When a (100)-oriented film of intermetallic WRh₂Cu (~8 Å thick ({110} of the parent tetragonal lattice), outermost Cu replaced by Co) is calculated with HSE06, the magnetic moment is 0.42 μB/atom.

When substitutional Nb on the Ta site (site 3 of 4) in Ta₄V₂C₃ (tantalum vanadium carbide) (space group P3m1) (site fraction 1/16) is calculated with r2SCAN+rVV10 (remark: doubtful: it includes the strain energy of another functional's geometry), the substitution energy is 0.18 eV.

We ran r2SCAN+SOC on substitutional Hf on the Nb site (next to 13 Nb and 1 Pd) in intermetallic Nb₂Pd (space group P4/nmm) (site fraction 1/16) and found that its density of states within about 0.4 eV of the Fermi level is 0.833 states/eV per atom.

We ran PBEsol on the (110) facet of intermetallic MgHf₂Zr (space group P4mm) (6.6 Å slab) and found that its work function is 3.73 eV.

We ran HSE06 on the (100) facet of intermetallic YCuBi₂ (space group P4/nmm) (9.0 Å slab) and found that its density of states within about 0.2 eV of the Fermi level is 0.341 states/eV per atom.

When a neutral As antisite on the Ni site in Mg₂Ni₃As (magnesium nickel arsenide) (space group R3̄m) (24-atom simulation cell) is calculated with r2SCAN-L, the density of states within about 0.4 eV of the Fermi level is 0.462 states/eV per atom.

We ran HSE06+D3(BJ) on substitutional Mg on the Al site in AlSBr (space group C2/m) (site fraction 1/12) and found that its theoretical widest gap near the Fermi level is 3.205 eV, its theoretical gap between filled and empty levels is 1.110 eV, its net spin moment of the cell is 1 μB and its largest spin moment on one atom is 0.466 μB.

We ran r2SCAN on Sn₂NiF₆ (tin nickel fluoride) (space group P3̄) and found that its formation energy is -2.26 eV/atom.

When the (110) facet of intermetallic BaCaAu₂ (space group P4/mmm) (8.0 Å slab) is calculated with r2SCAN+D4, the surface energy is 0.63 J/m2.

When the (100) facet of intermetallic Fe₂RhAu (space group I4/mmm) (3.8 Å slab) is calculated with r2SCAN (remark: doubtful: this method may have relaxed the cell to another structure than the given one), the surface energy is 1.87 J/m2.

When a neutral Rh vacancy (site 3 of 3) in Rh5PtAl6 (space group Cmmm) (36-atom cell) is calculated with PBEsol, the density of states within about 0.4 eV of the Fermi level is 0.315 states/eV per atom.

We ran PBEsol on the (112̄0) facet of intermetallic Sc₃HfPd₄ (space group R3̄m) (11.6 Å slab) and found that its density of states within about 0.2 eV of the Fermi level is 0.765 states/eV per atom.